{"formula": "Sn4GeTe5", "sg": "I4", "case": "strained +3.38% in shear between [100] and [001]", "xc": "GGA-PBEsol", "remark": "doubtful: the cells may differ in a second way, such as a distortion that only some of them made, so their differences needn't come from the stated change; without LO-TO splitting", "highest phonon wavenumber at q = 0 (without LO–TO splitting) [cm⁻¹]": 120}
{"formula": "Ca2ZnO2ClBr", "sg": "I4mm", "case": "in the Sr2ZnO2ClBr lattice", "xc": "r²SCAN", "remark": "without LO-TO splitting", "highest phonon wavenumber at q = 0 (without LO–TO splitting) [cm⁻¹]": 506}
{"formula": "Pb3Sn2Se5", "sg": "R-3m", "xc": "GGA-PBEsol", "remark": "without LO-TO splitting", "highest phonon wavenumber at q = 0 (without LO–TO splitting) [cm⁻¹]": 154}
{"formula": "Cu2InGaS4", "sg": "I-4", "case": "+1.8% shear strain between [001] and [110]", "xc": "PET-OMat-S (machine-learned potential)", "remark": "without LO-TO splitting", "highest phonon wavenumber at q = 0 (without LO–TO splitting) [cm⁻¹]": 323}
{"formula": "VNbP2", "sg": "P-3m1", "xc": "GGA-PBEsol", "remark": "without LO-TO splitting", "highest phonon wavenumber at q = 0 (without LO–TO splitting) [cm⁻¹]": 417}
{"formula": "InGa2P3", "sg": "I-4m2", "xc": "PET-MAD-S 1.6 (machine-learned potential)", "remark": "without LO-TO splitting", "highest phonon wavenumber at q = 0 (without LO–TO splitting) [cm⁻¹]": 360}
{"formula": "HfPt3S3Se5", "sg": "Pm", "xc": "r2SCAN+D3(BJ)", "remark": "without LO-TO splitting", "highest phonon wavenumber at q = 0 (without LO–TO splitting) [cm⁻¹]": 351}
{"formula": "Sr2PdCu", "sg": "R3m", "case": "-1% biaxial strain in the (11-20) plane", "xc": "GGA-PBEsol", "remark": "without LO-TO splitting", "highest phonon wavenumber at q = 0 (without LO–TO splitting) [cm⁻¹]": 204}
{"formula": "Au2Ga2Te3Se", "sg": "C2", "case": "(001) in-plane biaxial strain of -3.6%", "xc": "N12", "remark": "without LO-TO splitting", "highest phonon wavenumber at q = 0 (without LO–TO splitting) [cm⁻¹]": 228}
{"formula": "ZrAuCu4", "sg": "F-43m", "case": "+1.6% biaxial strain in the (111) plane", "xc": "HISS", "remark": "without LO-TO splitting", "highest phonon wavenumber at q = 0 (without LO–TO splitting) [cm⁻¹]": 312}
{"formula": "Pb2SnF8", "sg": "C2/m", "xc": "SevenNet-0 (machine-learned potential)", "remark": "without LO-TO splitting", "highest phonon wavenumber at q = 0 (without LO–TO splitting) [cm⁻¹]": 529}
{"formula": "Ti6GaSi", "sg": "P-6m2", "xc": "GGA-PBEsol", "remark": "without LO-TO splitting", "highest phonon wavenumber at q = 0 (without LO–TO splitting) [cm⁻¹]": 301}
{"formula": "Sc2FeCuCo4C2", "sg": "I4/mmm", "case": "at 8 GPa", "xc": "GGA-PBEsol", "remark": "without LO-TO splitting", "highest phonon wavenumber at q = 0 (without LO–TO splitting) [cm⁻¹]": 760}
{"formula": "SrCr2C2", "sg": "I4/mmm", "xc": "HISS", "remark": "doubtful; without LO-TO splitting", "highest phonon wavenumber at q = 0 (without LO–TO splitting) [cm⁻¹]": 487}
{"formula": "Ta2MoNi", "sg": "P4/mmm", "xc": "r²SCAN", "remark": "doubtful: differences from other cells or methods may come from unequal k-meshes, smearings or other settings; without LO-TO splitting", "highest phonon wavenumber at q = 0 (without LO–TO splitting) [cm⁻¹]": 249}
{"formula": "InAl2As3", "sg": "Imm2", "case": "-2.4% biaxial strain in the (001) plane", "xc": "r²SCAN", "remark": "without LO-TO splitting", "highest phonon wavenumber at q = 0 (without LO–TO splitting) [cm⁻¹]": 371}